Calculated properties

LaLu₃S₆ (P2₁/m); r²SCAN; mean Bader basin volume (La): 20.3 Å³; mean Bader basin volume (Lu): 13.9 Å³; mean Bader basin volume (S): 27.9 Å³
Co₂PdY₅ (I4/mcm); r²SCAN; mean Bader basin volume (Y): 19.2 Å³; mean Bader basin volume (Co): 26.4 Å³; mean Bader basin volume (Pd): 39.5 Å³
CuInTe₃Ti (Cmcm); r2SCAN+rVV10; mean Bader basin volume (Cu): 14.4 Å³; mean Bader basin volume (In): 25.0 Å³; mean Bader basin volume (Ti): 11.5 Å³; mean Bader basin volume (Te): 33.6 Å³
V₃W₂ (C2/m); r²SCAN; mean Bader basin volume (V): 11.1 Å³; mean Bader basin volume (W): 19.1 Å³
K3Po2 (C2/c); r2SCAN+rVV10; mean Bader basin volume (K): 24.0 Å³; mean Bader basin volume (Po): 62.6 Å³
Au₂Ge₃La₂ (Cmcm); r²SCAN; mean Bader basin volume (La): 22.6 Å³; mean Bader basin volume (Au): 23.2 Å³; mean Bader basin volume (Ge): 21.8 Å³
InGa2Se4 (P-42m); r2SCAN+rVV10; mean Bader basin volume (In): 23.1 Å³; mean Bader basin volume (Ga): 16.3 Å³; mean Bader basin volume (Se): 33.7 Å³
CsIn2ZrCl8 (P-1); r2SCAN+rVV10; mean Bader basin volume (Cs): 37.5 Å³; mean Bader basin volume (In): 23.4 Å³; mean Bader basin volume (Zr): 11.7 Å³; mean Bader basin volume (Cl): 31.6 Å³
ordered In₀.₈₇₅Al₀.₁₂₅P (F-43m); r2SCAN+rVV10; mean Bader basin volume (In): 21.2 Å³; mean Bader basin volume (Al): 7.0 Å³; mean Bader basin volume (P): 30.2 Å³
YNi11Si (C2/m); r²SCAN; mean Bader basin volume (Y): 13.4 Å³; mean Bader basin volume (Ni): 11.7 Å³; mean Bader basin volume (Si): 11.1 Å³
Mg2NiCuGe2 (Ibam); r²SCAN; mean Bader basin volume (Mg): 6.3 Å³; mean Bader basin volume (Ni): 14.5 Å³; mean Bader basin volume (Cu): 14.8 Å³; mean Bader basin volume (Ge): 26.9 Å³
Au₃TiZn₂ (P4/mmm); r²SCAN; mean Bader basin volume (Ti): 10.6 Å³; mean Bader basin volume (Au): 21.0 Å³; mean Bader basin volume (Zn): 11.5 Å³